Simulation summary

We ran r²SCAN+D3(BJ) on monoclinic AlGaIn₂SSeTe₂ in Cm, monoclinic and found that its mean distance from In to its 4 nearest neighbours is 2.725 Å and its mean distance from Al to its 4 nearest neighbours is 2.488 Å. We ran PBEsol on monoclinic Cu₃Fe₂InS₆ in C2, monoclinic (remark: not the ground state) and found that its mean distance from In to its 4 nearest neighbours is 2.483 Å and its mean distance from Fe to its 4 nearest neighbours is 2.226 Å. We ran HSE06 on Ag2In2SSe3 in C2 and found that its mean distance from In to its 4 nearest neighbours is 2.573 Å. We ran r2SCAN on monoclinic Al₄GaInN₄P₂ in Cm, monoclinic and found that its mean distance from In to its 4 nearest neighbours is 2.167 Å and its mean distance from Ga to its 4 nearest neighbours is 2.001 Å. We ran r2SCAN on orthorhombic ordered In₀.₅Ga₀.₅P in Cmmm, orthorhombic and found that its mean distance from In to its 4 nearest neighbours is 2.548 Å. When monoclinic Bi₃Ga₃In₂Sb₂ in C2, monoclinic is calculated with r2SCAN, the mean distance from In to its 4 nearest neighbours is 2.889 Å. We ran r²SCAN+D3(BJ) on monoclinic Al₂GaInSSeTe₂ in Cm, monoclinic and found that its mean distance from In to its 4 nearest neighbours is 2.708 Å and its mean distance from Al to its 4 nearest neighbours is 2.513 Å. When monoclinic Al₃CdInO₈Zn in Cm, monoclinic is calculated with HSE06, the mean distance from In to its 4 nearest neighbours is 2.116 Å and the mean distance from Al to its 4 nearest neighbours is 1.887 Å.